Calculated properties

Cd2HgS3 (space group Cmc2_1, no. 36)
functional: Stillinger-Weber (force field)
volume per atom: 24.9 A^3/atom

Mg2NiS3O (space group Amm2, no. 38)
functional: HSE06 hybrid DFT
remark: doubtful
computed electronic band gap: 0.38 eV